1. cubic rhodium (space group Fm-3m): r2SCAN (remark: not checked against measurements) bulk ballistic conductance per unit area along [1-10] at 300 K 2.31 ×10¹⁵ S/m²
2. Si3N4/Si(001) stack, N atom (bonded to 4 Si at 1.83 to 1.95 Å; 5.4 Å from the defect's centre; 0.6 Å into the amorphous Si3N4 from the interface) at a Si vacancy with added 2 H (charge +1; spin moment 1 μB; 3.8 Å into the Si from the interface) in a stack: HSE06 (remark: one small model of the interface) IAO-derived net atomic charge q(N) in the ground state -0.97 e